Computed values

GaNbS2Se2 (Pm, no. 6), ultrathin sheet, 2-layer by r2SCAN meta-GGA (remark: doubtful) => E_vac − E_F 5.60 eV
ordered HfGe0.5Si1.5 (C2, no. 5), (100) surface plane, 8.8-Å-thick slab by DFT (PBE) => E_vac − E_F 4.02 eV
ordered Hf0.5Ti0.5Si2 (F222, no. 22), (110) surface plane, 4.2-Å-thick slab by DFT (PBEsol) => E_vac − E_F 3.65 eV
Ta2Mo2CN (I-4m2, no. 119), (100) surface plane, 6.5-Å-thick slab by r2SCAN meta-GGA => E_vac − E_F 4.10 eV